Calculated properties

formula; system; method; remark; result
hydroxylated wurtzite ZnO(0001), with 5.6 bridging OH per nm²; "Ga atom (in CH4GaO; bonded to O and C, and to 2 O of the surface) of the adsorbed product of the step O-GaMe2* + H2O → O-GaMe(OH)* + CH4 (earlier: GaMe3 binds at O-H and loses Me as CH4), coverage 0.92 per nm²"; HSE06 ΔSCF on r2SCAN+rVV10 geometries; "not checked against measurements; the slab has an unscreened polarization field; the product may have lower forms"; XPS shift ΔEB of Ga 2p3/2 relative to Ga with 3 C neighbours in trimethylgallium vapour -2.84 eV
bare Ir(111); "Ga atom (in C2H5Ga; bonded to C, and to 3 Ir of the surface) of reacted GaEt3 (split into C2H5Ga (on Ir) and 2 × C2H5 (on Ir)), coverage 0.98 per nm²"; PBEsol ΔSCF on r2SCAN+rVV10 geometries; "not checked against measurements; other products may be lower"; ΔBE(Ga 2p3/2) + Φ(adsorbate-free surface), relative to Ga coordinated to 3 C in gaseous GaEt3 -0.95 eV